Calculated properties

orthorhombic BaSr2Ag in Cmcm; r²SCAN; V/N: 46 Å3/atom
monoclinic RuBiSb in P21/c; r²SCAN; V/N: 23 Å3/atom
tetragonal LaCu8Al4 in I4/mmm; r²SCAN; interband imaginary permittivity ε″ at 3 eV: 12; interband imaginary permittivity ε″ at 5 eV: 7.5
rhombohedral CaScMg2Pd4 in R-3m; r²SCAN; average Bader volume per Ca atom: 12.4 Å^3; average Bader volume per Sc atom: 10.4 Å^3; average Bader volume per Mg atom: 6.3 Å^3; average Bader volume per Pd atom: 26.9 Å^3
BaPt4Ge12 in Im-3; r²SCAN; 11 component of the elastic stiffness tensor in Voigt notation: 161 GPa; 12 component of the elastic stiffness tensor in Voigt notation: 83.0 GPa; 44 component of the elastic stiffness tensor in Voigt notation: 10.1 GPa
triclinic Ni8Rh6Zn in P-1; r²SCAN; (ρλ)_max (worst transport axis): 13.7 ×10⁻¹⁶ Ω m²; spin polarisation of the current: 31 %
Ta6Mo5Au in Immm; r²SCAN; average Bader volume per Ta atom: 15.2 Å^3; average Bader volume per Mo atom: 17.7 Å^3; average Bader volume per Au atom: 21.6 Å^3
rhombohedral CuTi2S4; r²SCAN; intraband plasma frequency: 1.35 eV; vF,rms: 1.71 ×10⁵ m/s; ρ0 × λ: 49.9 ×10⁻¹⁶ Ω m²; minimum plasma frequency: 1.20 eV; max. plasma freq.: 1.42 eV; resistivity–mean free path product along the best axis: 46.1 ×10⁻¹⁶ Ω m²
tetragonal BaNi2P2 in I4/mmm; r²SCAN; average Bader volume per Ba atom: 25.2 Å^3; average Bader volume per Ni atom: 12.3 Å^3; average Bader volume per P atom: 21.0 Å^3
tetragonal RhZnGa4 in I4/mcm; r²SCAN; Ga 4p orbital occupancy per atom: 2.1; DOS-weighted average of E − EF over occupied Ga 4p states: -3.78 eV
monoclinic C11H9BrO4 in P21; r²SCAN+rVV10; C 2p orbital occupancy per atom: 2.6; C 2p-band center vs. VBM (occupied states): -5.76 eV; H 1s orbital occupancy per atom: 0.7; H 1s-band center vs. VBM (occupied states): -6.13 eV; O 2p orbital occupancy per atom: 4.3; O 2p-band center vs. VBM (occupied states): -5.03 eV
monoclinic Ca2Ir2In3Ge in Cm; r²SCAN; DOS at EF: 0.46 per eV per atom